Compound & Symmetry & System & Theory & Energy of substitution [eV] \\
\hline
D024 TiPt₃ & - & Mo replacing Ti (MoTi) (site 1 of 2), 1 in 8 & DFT (r2SCAN) & 2.88 \\
rock-salt ScS & Fm-3m & Mg substituting for Sc, 1 in 16 & hybrid DFT (HSE06) & 0.97 \\